First-principles data

Calculations on V₂CAl in R3̄m, No. 166 (using the V₂CSn cell parameters) with SG4 yield a mean density of states in a window of roughly ±0.2 eV centred on EF of 0.908 states/eV per atom and a mean Fermi velocity ⟨vF⟩ of 2.354 10⁵ m/s. With r2SCAN+rVV10, we obtain for VMoSe4 in P-6m2 a ΔEf of -0.80 eV per atom. Calculations on LuTaSe₄ in P2/c, No. 13 with PET-MAD-S 1.6 (machine-learned potential) yield a ΔEf of -1.24 eV per atom. With HSE06, we obtain for Ga₄BAs₃Sb₂ in Cm, No. 8 a theoretical minimum vertical band gap of 1.122 eV and a reciprocal of the direction-averaged inverse hole effective mass of 0.140 m_e. With r2SCAN, we obtain for CdSb₂ in I4₁22, No. 98 (-0.75% biaxial strain parallel to (110)) a V/N of 31.8 Å^3/atom. With PBEsol, we obtain for ordered HfTaSi₀.₂₅Ge₀.₇₅ in Amm2, No. 38 a density ρ of 13.11 g/cm³, a nearest-neighbor distance averaged over all atoms of 2.725 Å, a length of lattice vector a of 5.404 Å, a b lattice parameter of 5.405 Å, a unit-cell parameter c of 14.60 Å and a ⟨d⟩ from the Hf site to its 5 NNs of 2.764 Å. With HSE06, we obtain for Ca₂PdZn₂ in Immm, No. 71 (remark: without LO-TO splitting) an ω_max(Γ) of 218 cm-1. Calculations on CaHf₂Ir₂ in I4/mmm, No. 139 with MACE-MPA-0 (machine-learned potential) yield a V/N of 22.2 Å^3/atom.